Calculated properties

substrate-free ZrO2 film 8 cation layers thick, cut parallel to the (011) plane of the monoclinic P21/c crystal, 2 F in place of one O, substitution density 1 per 38 Å² on each surface by r2SCAN+rVV10 (remark: not checked against measurements) => surface stress along the cell's 5.13 Å edge (positive if tensile) -1.56 N/m, surface stress perpendicular to the cell's 5.13 Å edge (positive if tensile) 1.81 N/m, magnitude of the shear surface stress along the cell's 5.13 Å edge 0.02 N/m